MEAM (force field) predicts that Pd<sub>9</sub>Fe<sub>7</sub> [I4/mmm] (+0.5% biaxial strain in the (110) plane) (remark: not the ground state; doubtful: it relaxed to a cell whose proportions differ from the given one's by over 8%) has an average volume per atom of 13.9 Å³ per atom.